Simulation summary

SevenNet-0 (machine-learned potential) gives sulfur substituting for arsenic in chalcopyrite CdSnAs2 in I-42d (substitution level 1/20) a ΔE_sub of -0.56 eV.
HSE06+D3(BJ) gives bismuth substituting for sulfur (site 3 of 4) in Pt4 S4 Se3 Te1 in Pm (substitution level 1/8) a ΔE_sub of 0.68 eV.
r²SCAN predicts that Pt substituting for Rh (next to 3 Ge and 8 Zn) in Rh2Zn4GeSi in P-6m2 (1 in 8) has a ΔE_sub of 0.06 eV.
SOGGA predicts that germanium substituting for antimony (3-fold site) in BaSb3 (barium antimonide) in C2/m (substitution level 1/24) has a ΔE_sub of 0.29 eV.
HSE06 gives phosphorus substituting for carbon (site 1 of 4) in C4 Ge3 Si7 in P1 (substitution level 1/8) (remark: doubtful: the cell isn't fully relaxed) a ΔE_sub of 0.91 eV.
r2SCAN+D3(BJ) predicts that platinum substituting for iridium in Rb3IrO4 (rubidium iridium oxide) in I4/mmm (substitution level 1/4) (remark: doubtful) has a ΔE_sub of 1.25 eV.
r²SCAN gives Co substituting for Ni (site 3 of 3) in Pt4PdNi3Ge8 in Cm (1 in 6) a ΔE_sub of 0.18 eV.
HSE06 gives Si substituting for Ga in Rh2Ga2Ge in P-3m1 (1 in 12) a ΔE_sub of -0.11 eV.
PBEsol gives sulfur substituting for arsenic in Rb2SrCaAs2 (rubidium strontium calcium arsenide) in P-4m2 (substitution level 1/8) a ΔE_sub of -0.87 eV.
PBEsol predicts that bismuth substituting for indium (next to 2 In and 10 Sr) in Sr7In3O2 (strontium indium oxide) in P2/m (substitution level 1/6) has a ΔE_sub of -0.78 eV.
vdW-DF-cx gives yttrium substituting for lanthanum in La-Co-In compound LaCoIn5 in P4/mmm (substitution level 1/4) (remark: doubtful: it includes the strain energy of another functional's geometry) a ΔE_sub of 0.11 eV.
PET-OMAD-S (machine-learned potential) gives indium substituting for silver in Ag-Sn compound AgSn5 in Fmmm (substitution level 1/4) a ΔE_sub of 0.30 eV.
r2SCAN+rVV10 gives lutetium substituting for calcium in ilmenite-type CaSnO3 (substitution level 1/8) a ΔE_sub of 0.25 eV.
r²SCAN gives scandium substituting for aluminum in ZnAl2O4 spinel in Fd-3m (substitution level 1/16) (remark: doubtful) a ΔE_sub of -0.57 eV.
PBEsol predicts that manganese substituting for tantalum in Hf-Ta-Au compound Hf2TaAu in P4/mmm (substitution level 1/8) has a ΔE_sub of -0.07 eV.
r2SCAN+SOC gives silicon substituting for gallium in Mo2GaC MAX phase in P63/mmc (substitution level 1/8) a ΔE_sub of 0.04 eV.
r2SCAN+D4 predicts that tellurium substituting for bromine in Ba1 Br1 H5 O3 in P4/nmm (substitution level 1/4) has a ΔE_sub of 3.46 eV.
optB86b-vdW gives cobalt substituting for ruthenium in Ru-Rh-Ni-Al compound RuRhNi2Al4 in P4/mmm (substitution level 1/4) (remark: doubtful: it includes the strain energy of another functional's geometry) a ΔE_sub of 0.35 eV.
WC predicts that gold substituting for germanium in scheelite HfGeO4 (substitution level 1/4) (remark: doubtful: it includes the strain energy of another functional's geometry) has a ΔE_sub of 7.07 eV.
LDA predicts that lutetium substituting for bismuth (site 2 of 2) in β-BiTaO4 (substitution level 1/4) (remark: doubtful: it includes the strain energy of another functional's geometry) has a ΔE_sub of -5.84 eV.
r2SCAN+rVV10 predicts that germanium substituting for indium in InAl5Sb6 (indium aluminum antimonide) in P3m1 (substitution level 1/4) (remark: doubtful: it includes the strain energy of another functional's geometry) has a ΔE_sub of 1.22 eV.
TPSS predicts that Sn substituting for Sb (site 3 of 3) in Ga6PAs2Sb3 in P1 (1 in 6) (remark: doubtful: it includes the strain energy of another functional's geometry) has a ΔE_sub of 0.56 eV.
HSE06 predicts that tellurium substituting for sulfur (next to 3 Nb) in a sheet of Nb2 Ni1 S4 Se2 (substitution level 1/12) has a ΔE_sub of 0.87 eV.
HSE06 predicts that Te substituting for Zn in LiNbO3-type ZnGeO3 in R3c (1 in 8) (remark: doubtful: two programs disagree under PBEsol) has a ΔE_sub of 5.91 eV.